single niobium adatom at an A-type step, with its square microfacet, on Co(0001) by r2SCAN+rVV10 (remark: this method missed its lab check on barriers) -> hopping barrier on the upper terrace 0.212 eV, hopping barrier along the step's foot 0.212 eV, barrier for descending the step by a hop, from its upper edge 0.964 eV, Ehrlich-Schwoebel barrier by a hop (descent saddle less terrace saddle) 1.174 eV, barrier for descending the step by exchange, from its upper edge 0.255 eV, Ehrlich-Schwoebel barrier by exchange (descent saddle less terrace saddle) 0.464 eV
isolated Pt(ads) at step B (triangular microfacet) of Zn(0001) by RPBE (remark: the same calculation in r2SCAN+rVV10 missed its lab check on barriers) -> hopping barrier on the upper terrace 0.002 eV
Fe adatom at a close-packed Cu(100) step by RPBE (remark: the same calculation in r2SCAN+rVV10 missed its lab check on barriers) -> hopping barrier on the upper terrace 0.522 eV, hopping barrier along the step's foot 0.302 eV, barrier for descending the step by a hop, from its upper edge 0.824 eV, Ehrlich-Schwoebel barrier by a hop (descent saddle less terrace saddle) 0.375 eV, barrier for descending the step by exchange, from its upper edge 0.400 eV, Ehrlich-Schwoebel barrier by exchange (descent saddle less terrace saddle) -0.048 eV
single palladium adatom at an A-type step, with its square microfacet, on Hf(0001) by r2SCAN+rVV10 (remark: this method missed its lab check on barriers; the slab's magnetism may be an artefact) -> hopping barrier on the upper terrace 0.309 eV, hopping barrier along the step's foot 0.548 eV, barrier for descending the step by a hop, from its upper edge 1.244 eV, Ehrlich-Schwoebel barrier by a hop (descent saddle less terrace saddle) 0.929 eV, barrier for descending the step by exchange, from its upper edge 1.043 eV, Ehrlich-Schwoebel barrier by exchange (descent saddle less terrace saddle) 0.727 eV
a single Ir adatom at a close-packed step of Ag(100) by RPBE (remark: the same calculation in r2SCAN+rVV10 missed its lab check on barriers; the adatom is metastable, as it's lower once it enters or rearranges the surface) -> hopping barrier on the upper terrace 1.082 eV, hopping barrier along the step's foot 0.615 eV, barrier for descending the step by a hop, from its upper edge 1.247 eV, Ehrlich-Schwoebel barrier by a hop (descent saddle less terrace saddle) 0.197 eV, barrier for descending the step by exchange, from its upper edge 0.229 eV, Ehrlich-Schwoebel barrier by exchange (descent saddle less terrace saddle) -0.822 eV
Zr adatom at a close-packed Ir(100) step by RPBE (remark: the same calculation in r2SCAN+rVV10 missed its lab check on barriers) -> hopping barrier on the upper terrace 0.950 eV, hopping barrier along the step's foot 0.644 eV, barrier for descending the step by a hop, from its upper edge 1.612 eV, Ehrlich-Schwoebel barrier by a hop (descent saddle less terrace saddle) 0.817 eV, barrier for descending the step by exchange, from its upper edge 1.380 eV, Ehrlich-Schwoebel barrier by exchange (descent saddle less terrace saddle) 0.585 eV
Zr adatom at a close-packed Rh(100) step by DFT (PBEsol) (remark: the same calculation in r2SCAN+rVV10 missed its lab check on barriers) -> hopping barrier on the upper terrace 0.817 eV, hopping barrier along the step's foot 0.567 eV, barrier for descending the step by a hop, from its upper edge 1.539 eV, Ehrlich-Schwoebel barrier by a hop (descent saddle less terrace saddle) 0.951 eV, barrier for descending the step by exchange, from its upper edge 0.967 eV, Ehrlich-Schwoebel barrier by exchange (descent saddle less terrace saddle) 0.379 eV